Crystal, Space group, Case, Method, Remark, Result
MnI2, -, "sheet, +2% uniaxial strain along a shortest lattice vector, other dimensions held", SevenNet-l3i5 (machine-learned potential), -, E_strain 1.506 meV/atom; uniaxial stress (tension positive) 0.471 N/m
InS, -, "free-standing 2D crystal, uniaxially strained by +2.4% along a shortest lattice vector, transverse dimensions unchanged", PBEsol, -, E_strain 3.467 meV/atom; uniaxial stress (tension positive) 1.470 N/m
monoclinic VCrSe2, C2/m, +1% equibiaxial strain in (001), SevenNet-l3i5 (machine-learned potential), doubtful, E_strain 1.688 meV/atom; avg. in-plane stress (+ = tension) 1.503 GPa
monoclinic HfTiO4, C2/m, +4.5% biaxial (001) strain at constant perpendicular cell length, SevenNet-l3i5 (machine-learned potential), -, E_strain 58.99 meV/atom; avg. in-plane stress (+ = tension) 13.78 GPa
rhombohedral Sb2SeTe2, R3m, +1% strain applied along the [11-20] axis, vdW-DF-cx, -, E_strain 0.521 meV/atom; uniaxial tensile stress (negative in compression) 0.563 GPa
hexagonal HfW2MoN4, P-6m2, +1.5% strain applied along the [0001] axis, SevenNet-l3i5 (machine-learned potential), -, E_strain 4.067 meV/atom; uniaxial tensile stress (negative in compression) 8.158 GPa
monoclinic In2GaSe3, C2/m, -4.5% equibiaxial strain in (001), LDA, -, E_strain 20.91 meV/atom; avg. in-plane stress (+ = tension) -2.913 GPa
WTiMoS6, -, "sheet, +1% uniaxial strain in its plane, at right angles to a shortest lattice vector, other dimensions held", PBE, -, E_strain 1.002 meV/atom; uniaxial stress (tension positive) 1.129 N/m
In3GaTe2Se2, F222, +2% uniaxial strain along [001], WC, -, E_strain 1.496 meV/atom; uniaxial tensile stress (negative in compression) 0.819 GPa
LiBiCl4, -, "free-standing 2D crystal, in-plane strain: -1.5%, biaxial", PET-OMAD-S+D3(BJ) (machine-learned potential), -, E_strain 1.663 meV/atom; mean in-plane 2D stress (positive = tensile) -0.441 N/m
CdZnS2, P3m1, -3.6% uniaxial strain along [1-100], PET-OMat-S (machine-learned potential), -, E_strain 5.656 meV/atom; uniaxial tensile stress (negative in compression) -2.110 GPa
rhombohedral BaTiO3, -, -3% strain applied along the [0001] axis, PET-OMat-S (machine-learned potential), -, E_strain 8.018 meV/atom; uniaxial tensile stress (negative in compression) -6.562 GPa
InGa4As5, Imm2, +2% biaxial strain in the (001) plane, PBE, -, E_strain 5.430 meV/atom; avg. in-plane stress (+ = tension) 1.771 GPa
β-Si3N4, P63/m, -0.8% equibiaxial strain in (0001), PET-OMAD-S (machine-learned potential), -, E_strain 2.216 meV/atom; avg. in-plane stress (+ = tension) -4.257 GPa
hexagonal V2NbN3, P-6, +2.25% equibiaxial strain in (0001), r2SCAN, -, E_strain 20.81 meV/atom; avg. in-plane stress (+ = tension) 14.52 GPa
CdHgSTe, P2, "+3% biaxial strain in the (100) plane, other dimensions held", PET-OMat-S (machine-learned potential), -, E_strain 10.62 meV/atom; avg. in-plane stress (+ = tension) 1.795 GPa
Pb2SeSO6, Pm, -1% biaxial strain in the (010) plane, SevenNet-0 (machine-learned potential), -, E_strain 0.809 meV/atom; avg. in-plane stress (+ = tension) -0.812 GPa
PrPt4In, F-43m, "+1.5% biaxial strain in the (001) plane, other dimensions held", MACE-MPA-0 (machine-learned potential), -, E_strain 8.131 meV/atom; avg. in-plane stress (+ = tension) 4.319 GPa
Hg2STe, P-4m2, +1.5% uniaxial strain along [001], PET-OMAD-S+D3(BJ) (machine-learned potential), -, E_strain 0.584 meV/atom; uniaxial tensile stress (negative in compression) 0.411 GPa
Al2AsSb, R3m, "+1.5% biaxial strain in the (0001) plane, other dimensions held", r2SCAN, -, E_strain 5.480 meV/atom; avg. in-plane stress (+ = tension) 2.199 GPa
TiZrTe4, P2/m, "+2.4% uniaxial strain along [010], other dimensions held", rev-vdW-DF2, -, E_strain 3.504 meV/atom; uniaxial tensile stress (negative in compression) 1.683 GPa
Bi3AsO7, P-1, +1% biaxial strain in the (001) plane, SevenNet-l3i5 (machine-learned potential), -, E_strain 1.217 meV/atom; avg. in-plane stress (+ = tension) 1.307 GPa
hexagonal TaInS2, P-6m2, +1% strain applied along the [1-100] axis, PET-OMAD-S (machine-learned potential), -, E_strain 0.756 meV/atom; uniaxial tensile stress (negative in compression) 1.169 GPa
cubic Ga4PN3, P-43m, +2% biaxial (111) strain at constant perpendicular cell length, PET-OMAD-S (machine-learned potential), -, E_strain 11.14 meV/atom; avg. in-plane stress (+ = tension) 6.381 GPa
orthorhombic In2Ga2P3As, Pmm2, -2% strain applied along the [100] axis, PET-OMAD-S (machine-learned potential), -, E_strain 2.730 meV/atom; uniaxial tensile stress (negative in compression) -1.891 GPa
trigonal AgCu2Au, P3m1, -2.4% equibiaxial strain in (10-10), EAM (force field), -, E_strain 8.135 meV/atom; avg. in-plane stress (+ = tension) -3.753 GPa
wurtzite GaAs, P63mc, "+3.6% uniaxial strain along [0001], other dimensions held", Tersoff (force field), -, E_strain 10.98 meV/atom; uniaxial tensile stress (negative in compression) 4.223 GPa
Ge2SSe, -, "free-standing 2D crystal, in-plane strain: +2%, biaxial", PET-MAD-S 1.6 (machine-learned potential), doubtful: it relaxed to a cell whose proportions differ from the given one's by over 8%, E_strain 4.430 meV/atom; mean in-plane 2D stress (positive = tensile) 0.784 N/m
rhombohedral GeSi7, R3m, -2.25% biaxial (0001) strain at constant perpendicular cell length, MACE-MPA-0 (machine-learned potential), -, E_strain 14.64 meV/atom; avg. in-plane stress (+ = tension) -5.281 GPa
1T-TiS2, P-3m1, +1% biaxial strain in the (0001) plane, GFN1-xTB (tight binding), doubtful: it relaxed to a cell whose proportions differ from the given one's by over 8%, E_strain 1.399 meV/atom; avg. in-plane stress (+ = tension) 1.263 GPa
orthorhombic AsSI, Pnma, +2% equibiaxial strain in (001), PET-OMat-S+D3(BJ) (machine-learned potential), -, E_strain 2.670 meV/atom; avg. in-plane stress (+ = tension) 0.793 GPa
orthorhombic Cs2HgGeCl6, Amm2, +1.5% strain applied along the [001] axis, r2SCAN, -, E_strain 0.415 meV/atom; uniaxial tensile stress (negative in compression) 0.290 GPa